r2SCAN meta-GGA predicts that an O atom (neighbours Ga at 1.83 Å (which has 3 O), Zn at 1.96 Å (4 O), In at 2.12 Å (5 O); 3.17 Å from the defect) at an O vacancy holding one H (charge 0; as H on metal; the missing O was bonded to 2 Ga and 1 Zn; nearest metals Ga at 1.7 Å, Zn at 1.9 Å, Ga at 2.3 Å, Zn at 3.0 Å and In at 3.4 Å) in amorphous In-Ga-Zn-O (In:Ga:Zn = 2:1:2) (remark: not checked against measurements; a learned potential made the glass; it may ionize in a larger cell; this form is never the stable one in HSE06) has a ¹⁷O isotropic hyperfine coupling constant of -64.5 MHz, a ¹⁷O hyperfine principal value (smallest in magnitude) of -55.2 MHz, a ¹⁷O hyperfine principal value (intermediate in magnitude) of -56.1 MHz and a largest-magnitude principal value of the ¹⁷O hyperfine tensor of -82.2 MHz.
HSE06 on r2SCAN geometries gives an O atom (neighbours Zn at 1.85 Å (which has 3 O), Zn at 1.98 Å (4 O), In at 2.08 Å (4 O); 2.38 Å from the defect) with the most spin in its sphere at interstitial H (charge 0; as H on metal; nearest metals Zn at 1.8 Å, In at 2.2 Å, In at 2.8 Å, In at 3.0 Å and Zn at 3.1 Å) in amorphous In-Zn-O with In:Zn = 5:1 (remark: a learned potential made the glass; the structure isn't a minimum in HSE06; this form is never the stable one in HSE06) a ¹⁷O isotropic hyperfine coupling constant of -17.0 MHz, a ¹⁷O hyperfine principal value (smallest in magnitude) of 37.0 MHz, a ¹⁷O hyperfine principal value (intermediate in magnitude) of 39.0 MHz and a largest-magnitude principal value of the ¹⁷O hyperfine tensor of -126 MHz.
HSE06 on r2SCAN geometries predicts that an O atom (neighbours Ga at 1.81 Å (which has 3 O), Ga at 1.96 Å (4 O), Zn at 2.11 Å (6 O); 2.78 Å from the defect) at an O vacancy (charge +1; the missing O was bonded to 3 Ga; nearest metals Ga at 1.5 Å, Ga at 1.7 Å, Ga at 3.0 Å, Ga at 3.2 Å and Ga at 3.6 Å) in amorphous Ga-Zn-O with Ga:Zn = 5:1 (remark: not checked against measurements; a learned potential made the glass; this form is never the stable one in HSE06) has a ¹⁷O isotropic hyperfine coupling constant of -37.8 MHz, a ¹⁷O hyperfine principal value (smallest in magnitude) of -26.1 MHz, a ¹⁷O hyperfine principal value (intermediate in magnitude) of -26.8 MHz and a largest-magnitude principal value of the ¹⁷O hyperfine tensor of -60.5 MHz.
r2SCAN meta-GGA gives an O atom (neighbours Zn at 1.91 Å (which has 3 O), In at 2.06 Å (4 O), In at 2.29 Å (6 O); 1.98 Å from the defect) with the most spin in its sphere at an O vacancy with one H 3.8 Å away (charge 0; as H on metal; the missing O was bonded to 1 In and 2 Zn; the metals nearest to the vacant site are Zn at 1.8 Å, In at 1.9 Å, Zn at 2.1 Å, Zn at 2.5 Å and Zn at 3.2 Å) in low-density a-InGaZnO4 (ρ = 5.24 g/cm³) (remark: not checked against measurements; a learned potential made the glass; this form is never the stable one in HSE06) a ¹⁷O isotropic hyperfine coupling constant of -70.0 MHz, a ¹⁷O hyperfine principal value (smallest in magnitude) of -46.0 MHz, a ¹⁷O hyperfine principal value (intermediate in magnitude) of -46.0 MHz and a largest-magnitude principal value of the ¹⁷O hyperfine tensor of -118 MHz.